- free-standing ZrO₂ slab (parent phase: antipolar orthorhombic Pbca, orientation: (010), cation layers: 6), indexed on a 10.1 × 5.3 × 5.1 Å cell, with 2 HF taken up on each face per 51 Å² cell: r2SCAN+rVV10 (remark: the same calculation in HSE06 missed its lab check; sensitive to the arrangement of H; the k-mesh can miss a band edge) bulk-referenced ionization potential (average of the two surfaces) 7.80 eV
- Pca2_1 ZrO₂ (111) slab in vacuum (6 cation layers), polar axis c, 1×2 cell, with 2 × (OH⁻ added on the positive face and H⁺ added on the negative face), doped with 2 La for Zr and 1 O vacancy per 92 Å² cell, dopants in the middle layers: r2SCAN+rVV10 (remark: not checked against measurements; sensitive to the arrangement of H; the k-mesh can miss a band edge) IP of the P+ surface 5.77 eV, ionisation potential at the negatively polarised face 6.31 eV, Eea (positively polarised face) 2.09 eV, electron affinity χ of the negatively poled surface 2.62 eV, calculated VBM–CBM gap (counting any surface states) 3.69 eV
- freestanding (111) membrane of 5 cation layers taken from the rhombohedral R3 polymorph of HfO₂, indexed on a 5.1 × 5.1 × 5.1 Å cell, with 1 HF taken up on each face per 44 Å² cell, faces named by its polarization as cut: r2SCAN+rVV10 (remark: not checked against measurements; the film left that phase as it relaxed, and what it became depends on the search; sensitive to the arrangement of H; the k-mesh can miss a band edge) IP of the P+ surface 7.67 eV, ionisation potential at the negatively polarised face 7.67 eV, Eea (positively polarised face) 2.63 eV, electron affinity χ of the negatively poled surface 2.63 eV, calculated VBM–CBM gap (counting any surface states) 5.03 eV
- freestanding GaN thin film with (101̄0) orientation and 6 cation layers derived from the wurtzite structure (P63mc), 2×1 cell, bare, doped with 1 Y for Ga per 33 Å² cell, dopants in the second cation layer: one-shot HSE06 on r2SCAN+rVV10 orbitals and geometries (remark: not checked against measurements; the k-mesh can miss a band edge) dopant-side surface ionization potential 5.96 eV, ionization potential on the side away from the dopants 6.52 eV, EEA at the dopant-side face 3.28 eV, E_vac − E_CBM at the far surface 3.83 eV, calculated VBM–CBM gap (counting any surface states) 2.69 eV
- Pca2_1 Hf₀.₅Zr₀.₅O₂ (110) slab in vacuum (8 cation layers), polar axis c, Hf and Zr in alternate planes, with 1 × (O added as a peroxide) on each face per 37 Å² cell: r2SCAN+rVV10 (remark: the same calculation in HSE06 missed its lab check; the k-mesh can miss a band edge) bulk-referenced ionization potential (average of the two surfaces) 7.40 eV
- substrate-free TiO₂ film (tetragonal rutile, P42/mnm) with (110) orientation and 4 layers of cations, 2×1 cell, with 1 × (O replaced by 2 Cl) on each face per 38 Å² cell: r2SCAN+rVV10 (remark: the same calculation in HSE06 missed its lab check; the k-mesh can miss a band edge) bulk-referenced ionization potential (average of the two surfaces) 8.12 eV
- substrate-free ZrO₂ film 6 cation layers thick, cut parallel to the (101) plane of the tetragonal P42/nmc crystal, indexed on a 3.6 × 3.6 × 5.2 Å cell, bare, doped with 2 Nd for Zr and 1 O vacancy per 45 Å² cell, dopants in the outermost cation layer: one-shot HSE06 on r2SCAN+rVV10 orbitals and geometries (remark: not checked against measurements; the k-mesh can miss a band edge; 4f levels left out) dopant-side surface ionization potential 7.56 eV, ionization potential on the side away from the dopants 7.82 eV, EEA at the dopant-side face 2.14 eV, E_vac − E_CBM at the far surface 2.40 eV, calculated VBM–CBM gap (counting any surface states) 5.42 eV
- a free-standing (001) film of 6 cation layers cut from antipolar orthorhombic (Pbca) Hf0.5Zr0.5O2, indexed on a 10.0 × 5.2 × 5.1 Å cell, Hf and Zr in alternate planes, bare, doped with 1 La for Hf and 1 interstitial H per 53 Å² cell, dopants in the second cation layer: r2SCAN+rVV10 (remark: not checked against measurements; the k-mesh can miss a band edge) dopant-side surface ionization potential 7.03 eV, ionization potential on the side away from the dopants 7.08 eV, EEA at the dopant-side face 3.05 eV, E_vac − E_CBM at the far surface 3.10 eV, calculated VBM–CBM gap (counting any surface states) 3.98 eV
- a free-standing (10-10) film of 6 cation layers cut from wurtzite (P63mc) GaN, 2×1 cell, bare: one-shot HSE06 on r2SCAN+rVV10 orbitals and geometries (remark: not checked against measurements; the k-mesh can miss a band edge) average ionization potential of the two surfaces 6.50 eV, electron affinity averaged over both surfaces 3.63 eV, calculated VBM–CBM gap (counting any surface states) 2.87 eV